{"compound": "Ba3Pt4Sb4", "space_group": "#71", "method": "r2SCAN+rVV10", "energy of formation [eV per atom]": -0.80}